Computed values

Task: estimate the DFT (PBEsol) result for the (001) MoZrGe surface in Pnma (film thickness 12.4 Å).
Answer: work function φ 4.23 eV

Q: What does HISS give for the (010) surface of Ru3CuAl8 in Immm (8.3 Å film) (remark: doubtful)?
A: The work function φ is 3.11 eV.